rSCAN predicts that the (110) surface of zinc-blende MgSe (F-43m) (10.5 Å film) has a surface formation energy of 0.53 J/m^2.

BLYP predicts that a neutral missing Li atom (site 3 of 3) in monoclinic Li$_{2}$MnO$_{3}$ (relative to the pure elements, supercell of 36 atoms) (remark: doubtful: it includes the strain energy of another functional's geometry) has a defect formation energy of 4.24 eV.